DFT results

InSn$_{3}$ in Fm$\bar{3}$m, #225 (+1.6% uniaxial strain along [111]) was studied in r2SCAN+rVV10 (remark: doubtful), where its avg. Fermi velocity v$_{F}$ equals 10.84 10⁵ m/s. Within vdW-DF2, NiAg in R$\bar{3}$m, #166 (on the lattice of NiCu) is found to have a magnetic moment of 0.1 μB per atom. Within PBE, ZrHfO$_{4}$ in P$\bar{4}$m2, #115 (+2% biaxial strain in the (001) plane) (remark: without LO-TO splitting) is found to have a highest optical phonon frequency at Γ of 614 cm⁻¹. Within PBEsol, TaSF$_{2}$ in P4/mmm, #123 is found to have a heat of formation of -2.0 eV per atom.